Computed values

Task: estimate the DFT (r2SCAN) result for BC (Fm-3m, No. 225).
Answer: formation energy per atom 1.5 eV per atom

Task: estimate the r2SCAN+rVV10 result for Mg4Te3Se (P-4m2, No. 115).
Answer: formation energy per atom -1.1 eV per atom

Task: estimate the DFT (r2SCAN) result for LaCr7O12 (Im-3) (remark: the magnetic order is undecided).
Answer: total magnetic moment per atom 0.8 μB/atom

Q: What does DFT (r2SCAN) give for Hg2Al2Sb2TeSe (Cmm2, No. 35)?
A: The total magnetic moment per atom is 0.0 μB/atom.

Q: What does DFT (r2SCAN) give for K3LiTe (P-6m2)?
A: The minimum over directions of the r2SCAN phonon-limited resistivity ρ at room temperature is 11.30 μΩ-cm, the resistivity anisotropy ρ_max/ρ_min (r2SCAN) is 26.13, the phonon contribution to the resistivity at 77 K (Ziman formula, r2SCAN meta-GGA) is 3.74 μΩ-cm, the r2SCAN phonon-limited TCR at room temperature is 0.341 % per K, the Drude mean free time of electrons at room temperature from the r2SCAN functional is 43.4 fs and the ħω_p (r²SCAN) is 2.60 eV.

Task: estimate the DFT (r2SCAN) result for Ga2Ti2O7 (C2/m).
Answer: crystallographic density D_x 4.42 g/cm^3, energy above the convex hull of competing phases 26 meV/atom and crystal binding energy relative to isolated atoms 5.91 eV per atom

Task: estimate the r2SCAN+U result for AlCrV2O8 (C2/m, No. 12).
Answer: crystallographic density D_x 3.83 g/cm^3 and energy above the convex hull of competing phases 9 meV/atom

Q: What does r2SCANh give for LiGaTiO4 (Imma, No. 74)?
A: The computed E_gap is 2.9 eV.

Q: What does a model fitted to full electron-phonon transport (PBEsol, on bands fitted to HSE06's, with spin-orbit coupling) give for SnSi (F-43m) (carriers: both)?
A: The maximum p-type power factor (direction-averaged, from a model fitted to full matrix elements) is 47 μW/(cm K²).

In experiments on BeF2 (phase not stated), the formation enthalpy is -3.5474 eV/atom (298 K).
Q: What does r2SCAN+rVV10 give for BeF2 (P42/nmc, No. 137)?
A: The formation energy per atom is -3.4 eV per atom.

Measurements on V2O5 (Pmmn) find a thermal conductivity of 4.4 W/(m K) (298 K).
Q: What does r2SCAN+rVV10 give for V2O5 (P4/n) (temperature: 300)?
A: The c-axis lattice thermal conductivity at room temperature from the Boltzmann transport equation with r2SCAN is 1.76 W/m-K.

Task: estimate the DFT (r2SCAN) result for In2O3 (Pbcn).
Answer: total magnetic moment per atom 0.0 μB/atom